Calculated properties

Q: What does r²SCAN give for a (101̄0) slab of Ra₂SrPo₃ [P3̄m1] (t_film = 17.4 Å)?
A: The electron affinity (EA) is 3.2 eV.

Task: estimate the LDA result for a (112̄0) slab of ZnInPS [R3m] (t_film = 8.0 Å).
Answer: electron affinity (EA) 4.2 eV

Task: estimate the PBEsol result for a (100) slab of HgTlCl [P4/nmm] (t_film = 6.5 Å).
Answer: electron affinity (EA) 3.7 eV

Task: estimate the TASK result for the (100) surface of LaBS3 [P21/m] (5.0 Å film).
Answer: electron affinity (EA) 3.1 eV

Q: What does BEEF-vdW give for a freestanding sheet of γ-H₄NI (1-layer slab)?
A: The electron affinity (EA) is 3.0 eV.

Task: estimate the PBEsol result for a (010) slab of FeBi₂SnO₆ [P2₁/c] (t_film = 12.0 Å).
Answer: electron affinity (EA) 4.0 eV

Q: What does r²SCAN give for a (101̄0) slab of Cd₆Se₅Te [P31m] (t_film = 13.1 Å)?
A: The electron affinity (EA) is 4.3 eV.

Q: What does r²SCAN give for a (010) slab of RbK₂I₃ [Immm] (t_film = 10.7 Å)?
A: The electron affinity (EA) is 1.3 eV.

Task: estimate the PBEsol result for the (100) surface of In4GaNAs4 [I-4] (13.6 Å film).
Answer: electron affinity (EA) 4.3 eV

Q: What does HSEsol give for the (101) surface of K2SCl4Br2 [I4/m] (22.7 Å film)?
A: The electron affinity (EA) is 4.1 eV.

Q: What does HLE17 give for a (110) slab of Cs₂NaScH₆ [Fm3̄m] (t_film = 12.5 Å)?
A: The electron affinity (EA) is 2.9 eV.

Task: estimate the r²SCAN result for a (100) slab of MgZnO₂ [P4/nmm] (t_film = 6.0 Å).
Answer: electron affinity (EA) 3.5 eV

Task: estimate the PBEsol result for the (101) surface of Zr2N2O [I4/mmm] (11.3 Å film).
Answer: electron affinity (EA) 3.0 eV

Q: What does r²SCAN give for a (100) slab of SrCu₂SiS₄ [I4̄2m] (t_film = 15.3 Å)?
A: The electron affinity (EA) is 3.2 eV.

Q: What does MS1 give for a (010) slab of Bi₄S₅Se [C2/m] (t_film = 6.1 Å)?
A: The electron affinity (EA) is 4.5 eV.

Task: estimate the r²SCAN result for the (100) surface of Cs2SnCl4Br2 [I4/mmm] (15.0 Å film).
Answer: electron affinity (EA) 4.6 eV

Task: estimate the PBEsol+D3 result for a (112̄0) slab of PbCdSnS₃ [P3m1] (t_film = 6.0 Å).
Answer: electron affinity (EA) 4.3 eV

Task: estimate the LDA result for a freestanding sheet of Pt₃NiO₈ [R3̄m] (2 layers thick).
Answer: electron affinity (EA) 6.8 eV

Task: estimate the GAM result for a (010) slab of RbCaBrI₂ [P2₁/m] (t_film = 6.9 Å).
Answer: electron affinity (EA) 2.7 eV

Task: estimate the HSE06 result for a (101) slab of Rb₄SSe [P4/mmm] (t_film = 9.0 Å).
Answer: electron affinity (EA) 1.0 eV

Q: What does HSE06 give for a (100) slab of Zn₂CdTe₃ [Cmc2₁] (t_film = 13.1 Å)?
A: The electron affinity (EA) is 3.4 eV.

Task: estimate the LDA result for a (100) slab of CaPbO₃ [Pnma] (t_film = 5.9 Å).
Answer: electron affinity (EA) 4.8 eV

Task: estimate the PBEsol result for a (010) slab of Sr₂Bi₂O₂Te₃ [C2/m] (t_film = 4.2 Å).
Answer: electron affinity (EA) 3.3 eV

Task: estimate the HISS+SOC result for a (112̄0) slab of K₂PbSnAs₂ [P3m1] (t_film = 6.3 Å).
Answer: electron affinity (EA) 2.7 eV

Task: estimate the r²SCAN+rVV10 result for a freestanding sheet of Pt₃TeS₄Se [R3] (1-layer slab) (remark: doubtful).
Answer: electron affinity (EA) 4.0 eV

Q: What does LDA give for the (001) surface of Sn3Ge4 [C2/m] (12.8 Å film, hydrogen-capped)?
A: The electron affinity (EA) is 3.9 eV.

Q: What does r²SCAN give for a (101) slab of NaTlO₂ [I4₁/amd] (t_film = 4.3 Å)?
A: The electron affinity (EA) is 3.1 eV.

Task: estimate the HSE06@PBE result for a freestanding sheet of W₂MoS₆ [Cm] (2 layers thick) (remark: doubtful).
Answer: electron affinity (EA) 3.8 eV

Q: What does r²SCAN+rVV10 give for a freestanding sheet of Bi₂SSe₂ [R3m] (2 layers thick) (remark: doubtful)?
A: The electron affinity (EA) is 5.6 eV.

Task: estimate the rVV10 result for a sheet of MnTe2S6 [C2/m] (2 layers).
Answer: electron affinity (EA) 5.6 eV

Task: estimate the LDA result for a freestanding sheet of CdSn₂S₃ [Imm2] (2 layers thick).
Answer: electron affinity (EA) 4.2 eV

Q: What does LDA give for a (010) slab of BaN₆ [P2₁/m] (t_film = 10.8 Å)?
A: The electron affinity (EA) is 1.8 eV.